DFT results

* Cu3 La1 O6 Y2 (space group C2/m, no. 12): HSE06 excess enthalpy over a mechanical mixture of R$\bar{3}$m YCuO$_2$ and R$\bar{3}$m LaCuO$_2$ 9.380 meV atom⁻¹